PBEsol gives GaNaCl3Br [Cm] (uniaxially strained by -3.6% along [010]) a mean electron effective mass of 0.61 electron masses.
rVV10 predicts that C22H12N2O2S [P-1] (remark: doubtful) has a mean electron effective mass of 5.32 electron masses.
HSE06 predicts that Ca3In3Si2TaO14 [P321] has a mean electron effective mass of 0.51 electron masses.
HSE06+D3(BJ) gives C4H2N10O7 [Pc] (at 6 GPa) (remark: doubtful) a mean electron effective mass of 3.61 electron masses.